First-principles data

formula  symmetry  method  calculated band gap [eV]  experiment
OsB4  P42/nmc  r2SCAN  2.11  -
PbHfGeO5  P-1  HSE06  4.55  -
CsNiPb4  I4/mcm, #140  r2SCAN  0.00  -
AlS  P63/mmc  r2SCAN  1.90  -
NiAs-type MgS  P6_3/mmc, #194  DD-r2SCANH  5.33  -
Pa3Ge  Pm-3m  PBEsol  0.00  -
MoO2F2  R32, #155  r2SCAN  3.82  -
Fe4B6O13  I-42m, #121  HSE06  3.56  -
Hg2CdZnSe4  I-42m  HSE06  0.78  -
InAl2BiSb2  Imm2, #44  HSE06  0.81  -
zinc-blende CdSe  F-43m, #216  HSE06  1.47  band gap = 1.7 eV (zincblende, 300 K)
rhombohedral BiAlO3  -  DD-RSH-CAM with spin-orbit coupling  4.28  -
Ca3MgB8O16  P2_1, #4  HSE06  7.80  -
ZnSnSbP  Cc  an optimally tuned hybrid with spin-orbit coupling  0.82  -
KHgSbTe3  P21/c  r2SCAN  1.27  -
Li2PbMg3O6  C2/m, #12  HSE06  3.54  -
ordered PbHf0.25Ti0.75O3  R-3m, #166  HSE06  0.00  -
CuAlS2  Pmc21  an optimally tuned hybrid with spin-orbit coupling  3.32  CuAlS2 (chalcopyrite, I-42d): band gap = 3.5 eV (direct)
LiAg2SbSeS3  P21/c  DD-r2SCANH with spin-orbit coupling  2.10  -
Na3Li2Cu3Ti4O12  C2/m, #12  r2SCAN+U  2.16  -
ordered AuIn0.5Ga0.5Te2  Pccm, #49  HSE06  1.22  -
GdLuO3  Pba2, #32  HSE06  5.27  -
Ba3LaSi4  Pmm2, #25  r2SCAN  0.00  -
Ga2AlAs3  Cmc2_1, #36  HSEsol  1.77  -